Simulation summary

[PBEsol on HSE06 geometries] monoclinic HfO₂ [P2₁/c], Si substituting for Hf complexed with Sc substituting for Hf, charge 0, spin 1/2, about C1 symmetry, nucleus: Sc with 6 O at 2.05 to 2.27 Å, part of the defect, 3.04 Å from the atom with the most spin (remark: transition-metal guests' couplings missed their lab check; a lower, rearranged state exists): isotropic ⁴⁵Sc hyperfine coupling a = 1.04 MHz, axial ⁴⁵Sc hyperfine coupling b (A∥ = a + 2b) = 0.91 MHz
[PBEsol on HSE06 geometries] MgO, Ti substituting for Mg complexed with Sc substituting for Mg, charge 0, spin 3/2, about C2v symmetry, nucleus: Sc with 6 O at 2.12 to 2.22 Å, part of the defect, 2.71 Å from the atom with the most spin (remark: transition-metal guests' couplings missed their lab check; the orbital term is left out, and may be large): isotropic ⁴⁵Sc hyperfine coupling a = -6.26 MHz, axial ⁴⁵Sc hyperfine coupling b (A∥ = a + 2b) = 5.79 MHz
[DD-PBE0 on HSE06 geometries] bixbyite Y₂O₃, Sc substituting for Y, charge +1, spin 1/2, on the Y site with 6 O at a mean 2.28 Å, about C1 symmetry, nucleus: Sc with 6 O at 2.07 to 2.29 Å, part of the defect, 2.29 Å from the atom with the most spin (remark: transition-metal guests' couplings missed their lab check): isotropic ⁴⁵Sc hyperfine coupling a = -11.3 MHz, axial ⁴⁵Sc hyperfine coupling b (A∥ = a + 2b) = -0.28 MHz